Calculated properties

Compound	Space group	Functional	Remark	Highest phonon wavenumber at q = 0 (without LO–TO splitting) [cm-1]
ZrNbC2	P-3m1, no. 164	DFT-PBEsol	without LO-TO splitting	684